At the rev-vdW-DF2//r²SCAN+rVV10 level, the reaction N2H4(g) + C2H5* → N2H3* + C2H6(g) (exchange with a surface group; the molecule's H atom bonds to the surface group's C atom, and the rest of the molecule stays on the surface) at a surface Al atom on otherwise H-covered AlN(0001) (H on three top atoms in four, a neighbouring Al bears H, 1.00 nm² cell) (remark: not checked against measurements; the surface rearranged as it relaxed) shows an activation barrier (from the adsorbed state) of 1.46 eV, a transition-state energy (relative to the separated reactants) of -0.92 eV and a reverse barrier (from the adsorbed products) of 2.03 eV.
At the r²SCAN+rVV10 level, the reaction O-WF5* + MeNH2 → O-WF4(NHMe)* + HF (co-reactant's ligand exchange; following O-H* + WF6 → O-WF5* + HF; the grafted W is bonded to one O of the surface) on α-cristobalite SiO2(101) with 4.9 single silanols per nm² (1.63 nm² cell) (remark: this method missed its lab check on barriers; a higher saddle may lie on the way) shows an activation barrier (from the adsorbed state) of 1.00 eV, a transition-state energy (relative to the separated reactants) of -0.10 eV, a reverse barrier (from an intermediate) of 0.94 eV and an overall barrier (largest rise from any state to a later one, desorption included) of 1.12 eV.
At the RPBE//r²SCAN+rVV10 level, the etch step *TiF + *O + HF(g) + HF(g) → *TiF-F + *O-H + HF(g), where F is shared with Ti (HF splitting its H-F bond over TiF and O, with a second HF as the proton's relay) on fluorinated TiO$_{2}$(101) (anatase) bearing 5.2 terminal F/nm² and 5.2 bridging F/nm² (at a site with one Ti that starts bonded to O at 1.86, O at 1.93, O at 1.93, O at 1.96, O at 2.00 and F at 1.98 Å, 1.16 nm² cell) (remark: not checked against measurements) shows an activation barrier (from the adsorbed state) of 1.39 eV, a transition-state energy (relative to the separated reactants) of 1.27 eV, a reverse barrier (from the adsorbed products) of -0.01 eV and an overall barrier (largest rise from any state to a later one, desorption included) of 1.41 eV.
According to rev-vdW-DF2//r²SCAN+rVV10, the reaction C3H7* → H* + C3H6(g) (β-hydride elimination; the group's β H atom goes to the Si atom that bore the alkyl) at the two atoms of one dimer (Si-C3H7 and Si-H) on otherwise H-passivated Si(001)-(2 × 1) surface (calculated in a cell of 2.36 square nanometers) (remark: not checked against measurements) has an activation barrier of 3.01 eV and a reverse barrier (from the adsorbed products) of 1.72 eV.
At the rev-vdW-DF2//r²SCAN+rVV10 level, the reaction O-H* + SiH3(NiPr2) → O-SiH3* + HNiPr2 (first ligand exchange) on hydroxylated α-Al2O3(0001), with 5.1 terminal OH and 5.1 bridging OH per nm² (1.37 nm² cell) (remark: r2SCAN+rVV10 missed its lab check on barriers) shows an activation barrier (from the adsorbed state) of 0.73 eV, a transition-state energy (relative to the separated reactants) of 0.11 eV, a reverse barrier (from the adsorbed products) of 1.36 eV and an overall barrier (largest rise from any state to a later one, desorption included) of 0.73 eV.
According to HSE06-D3(BJ)//r²SCAN+rVV10, the reaction C2H5* + H* → C2H6(g) (recombinative desorption) at two top atoms that face each other across a trough (Ga-C2H5 and P-H) on GaP(110), otherwise clean (calculated in a cell of 1.25 square nanometers) (remark: r2SCAN+rVV10 missed its lab check on barriers) has an activation barrier of 1.24 eV and a reverse barrier (from the adsorbed products) of 1.76 eV.
According to RPBE//r²SCAN+rVV10, the reaction H2(g) + Cl* → H* + HCl(g) (exchange with a surface group; the molecule's H atom bonds to the surface group's Cl atom, and the rest of the molecule stays on the surface) at a surface Ga atom on otherwise bare GaN(10$\bar{1}$0) (neighbouring N site occupied by H, cell area 1.32 nm²) (remark: not checked against measurements; the products lie above the transition state; the saddle covers only part of the step) has an activation barrier (from the adsorbed state) of 0.55 eV, a transition-state energy (relative to the separated reactants) of 0.61 eV and an overall barrier (largest rise from any state to a later one, desorption included) of 0.94 eV.
At the HSE06-D3(BJ)//r²SCAN+rVV10 level, the etch step (*N)2(*NH)SiF + HCl(g) → (*N)(*NH)SiClF + *NH (HCl breaking the Si-N back bond (to *N)) on β-Si$_{3}$N$_{4}$(0001) with a mixed termination of 6.0 OH nm⁻² and 6.0 NH nm⁻² (computational cell spanning 1.50 nm² in the surface plane) (remark: r2SCAN+rVV10 missed its lab check on barriers; the surface is metastable, as it has a lower form) shows an activation barrier (from the adsorbed state) of 1.64 eV.
At the r²SCAN+rVV10 level, the reaction AlMe3 → AlMe2* + Me* (dissociative adsorption) on clean tantalum (110) surface (cell cross-section 1.23 nm² parallel to the surface) (remark: this method missed its lab check on barriers; a barrierless path may exist; a lower path may exist) shows an activation barrier (from the adsorbed state) of 0.14 eV, a transition-state energy (relative to the separated reactants) of -2.00 eV and a reverse barrier of 0.92 eV.
At the r²SCAN on r²SCAN+rVV10 geometries level, the reaction Sn-O + H2 → Sn-H + H-O of one molecule with one Sn-O bond in a-ZnSnO$_{3}$ (single 1.96 Å bond chosen for low E$_{TS}$, 5 O around the attacked Sn, 2 Zn and 1 Sn around the leaving O, whose other bonds make 104° and 124° with this one) (remark: barely checked against measurements; a learned potential made the glass; probably about 0.2 eV too low, to judge by coupled cluster on molecules; the search is unsure in glasses with a metal; reducing the cations instead may be far more favourable; the attacked bond doesn't fully break; a higher saddle may lie on the way) shows an activation barrier (from the molecule's lowest state beside the bond) of 0.46 eV.
At the r²SCAN+rVV10 level, the etch step (*Ge)(*Si)(*SiH)Ge(OH) + H2O(g) + H2O(g) → (*Si)(*SiH)Ge(OH)2 + *GeH + H2O(g) (H2O breaking the Ge-Ge back bond, with a second H2O as the proton's relay) on (2×1)-reconstructed Si$_{0.5}$Ge$_{0.5}$(100) surface with each dimer atom terminated by one hydrogen atom (reacting Ge with initial Ge–O 1.81 Å, Ge–Si 2.40 and 2.47 Å and Ge–Ge 2.45 Å, 2.45 Å bond cleaved, 1.22 nm² supercell) (remark: this method missed its lab check on barriers; one random arrangement of the alloy) shows an activation barrier (from the adsorbed state) of 2.04 eV, a transition-state energy (relative to the separated reactants) of 1.01 eV and a reverse barrier (from the adsorbed products) of 1.00 eV.
At the rev-vdW-DF2 on r²SCAN+rVV10 geometries level, the reaction Sn-O + H2O → Sn-OH + H-O of one molecule with one Sn-O bond in a-SnO$_{2}$ (for the bond with the lowest-lying transition state identified) (remark: barely checked against measurements; a learned potential made the glass; probably about 0.2 eV too low, to judge by coupled cluster on molecules; the search is unsure in glasses with a metal; the molecule may have easier ways to react; the attacked bond doesn't fully break) shows an activation barrier (from the molecule's lowest state beside the bond) of 0.02 eV.
At the HSE06-D3(BJ)//r²SCAN+rVV10 level, the ligand transfer F* + SiBr(CH3)3 → Br* + SiF(CH3)3, which hands Br to a top Li atom (originally bonded to 5 F) on LiF (100) (simulation cell with a 1.18 nm² cross-section parallel to the surface) (remark: r2SCAN+rVV10 missed its lab check on barriers) shows an activation barrier (from the adsorbed state) of 1.31 eV, a transition-state energy (relative to the separated reactants) of 0.72 eV and a reverse barrier (from the adsorbed products) of 0.76 eV.
According to ωB97M-V//r²SCAN+rVV10, the reaction O-TiCl3* + H2O → O-TiCl2(OH)* + HCl (co-reactant's ligand exchange; following O-H* + TiCl4 → O-TiCl3* + HCl; the grafted Ti is bonded to one O and two OH of the surface) on hydroxylated hexagonal La2O3(0001), with 10.0 OH per nm² (1.20 nm² cell) (remark: r2SCAN+rVV10 missed its lab check on barriers; the barrier may be largely the molecule's release from another site) has an activation barrier (from the adsorbed state) of 0.90 eV, a transition-state energy (relative to the separated reactants) of -0.01 eV, a reverse barrier (from an intermediate) of 0.84 eV and an overall barrier (largest rise from any state to a later one, desorption included) of 1.42 eV.
According to RPBE//r²SCAN+rVV10, the reaction F* + H* → HF(g) (recombinative desorption) at neighbouring atoms of two dimers in one row (Ge-F and Ge-H) on otherwise clean Ge(001)-2×1 (2.56 nm² cell) (remark: r2SCAN+rVV10 missed its lab check on barriers) has an activation barrier of 1.47 eV and a reverse barrier (from the adsorbed products) of 0.55 eV.
According to RPBE//r²SCAN+rVV10, the reaction NH2* → NH* + H* (ligand's decomposition on a metal; following NH3 → NH2* + H) on clean rhodium (111) surface (cell cross-section 0.99 nm² parallel to the surface) (remark: not checked against measurements; its electronic state is in doubt; r2SCAN+rVV10's magnetism here may be an artefact) has an activation barrier of 1.05 eV and a reverse barrier of 1.13 eV.
At the HSE06-D3(BJ)//r²SCAN+rVV10 level, the ligand transfer O* + COF2 → O-COF* + F*, which hands F to a top In atom (originally bonded to 5 O) on bare bixbyite In2O3(111) (1.78 nm² cell) (remark: not checked against measurements; a barrierless path may exist; a higher saddle may lie on the way; the saddle covers only a later part of the step) shows an activation barrier (from the adsorbed state) of 0.10 eV and a transition-state energy (relative to the separated reactants) of -1.32 eV.
At the rev-vdW-DF2//r²SCAN+rVV10 level, the reaction OMe* + H* → MeOH (ligand's removal by adsorbed hydrogen; following MeOH → OMe* + H*) on clean cobalt (0001) surface (cell cross-section 0.84 nm² parallel to the surface) (remark: not checked against measurements) shows an activation barrier (largest rise from a minimum to a saddle) of 1.54 eV, a reverse barrier (from the adsorbed products) of 0.79 eV and an overall barrier (largest rise from any state to a later one, desorption included) of 1.54 eV.
According to rev-vdW-DF2//r²SCAN+rVV10, the reaction WCl5 → WCl4* + Cl* (dissociative adsorption) on clean copper (110) surface (cell cross-section 1.08 nm² parallel to the surface) (remark: r2SCAN+rVV10 missed its lab check on barriers) has an activation barrier (from the adsorbed state) of 0.16 eV, a transition-state energy (relative to the separated reactants) of -2.92 eV and a reverse barrier of 0.03 eV.
At the HSE06-D3(BJ)//r²SCAN+rVV10 level, the reaction H2S → SH* + H* (dissociative adsorption) on uncovered monoclinic WO$_{3}$(001) (cell cross-section 1.08 nm² parallel to the surface) (remark: r2SCAN+rVV10 missed its lab check on barriers) shows an activation barrier (from the adsorbed state) of 1.10 eV, a transition-state energy (relative to the separated reactants) of 0.20 eV, a reverse barrier of 0.01 eV and an overall barrier (largest rise from any state to a later one) of 1.10 eV.
According to r²SCAN+rVV10, the reaction O-AlEt2* + H2O → O-AlEt(OH)* + C2H6 (co-reactant's ligand exchange; following O-H* + AlEt3 → O-AlEt2* + C2H6; the grafted Al is bonded to one O and one OH of the surface) on amorphous Ta2O5 with 4.7 OH per nm² (1.27 nm² cell) (remark: this method missed its lab check on barriers; a lower path may exist; one patch of a glass that a learned potential made) has an activation barrier (from the adsorbed state) of 0.97 eV, a transition-state energy (relative to the separated reactants) of 0.05 eV and a reverse barrier (from the adsorbed products) of 1.93 eV.
At the HSE06-D3(BJ)//r²SCAN+rVV10 level, the reaction O-H* + SiH3(NiPr2) → O-SiH3* + HNiPr2 (first ligand exchange) on hydroxylated monoclinic HfO$_{2}$ ($\bar{1}$11) with terminal OH, bridging OH and H$_{2}$O densities of 2.3, 2.3 and 2.3 nm⁻² respectively (cell cross-section 1.31 nm² parallel to the surface) (remark: r2SCAN+rVV10 missed its lab check on barriers; a higher saddle may lie on the way) shows an activation barrier (from the adsorbed state) of 0.18 eV and a transition-state energy (relative to the separated reactants) of -0.68 eV.
According to ωB97M-V//r²SCAN+rVV10, the reaction GeH3SiH3(g) + H* → GeH3* + SiH4(g) (exchange with a surface group; the two bonds swap partners) at a surface Sn atom next to Ge on (2×1) phase of H-covered Ge(001) (cell cross-section 2.56 nm² parallel to the surface) (remark: not checked against measurements) has an activation barrier (from the adsorbed state) of 2.13 eV, a transition-state energy (relative to the separated reactants) of 1.66 eV and an overall barrier (largest rise from any state to a later one, desorption included) of 2.13 eV.
At the r²SCAN+rVV10 level, the reaction Ge-O + CH3OH → Ge-OCH3 + H-O of one molecule with one Ge-O bond in a-GeO$_{2}$ (site selected as typical, Ge–O distance 1.74 Å, first shell of 4 O for the attacked Ge and 2 Ge for the leaving O, Ge–O–Ge = 126°) (remark: barely checked against measurements; a learned potential made the glass; other bonds change too; probably about 0.2 eV too low, to judge by coupled cluster on molecules; the highest of 2 saddles; includes the molecule's move from another atom, where it may react more easily) shows an activation barrier (from the molecule's lowest state beside the bond) of 1.40 eV.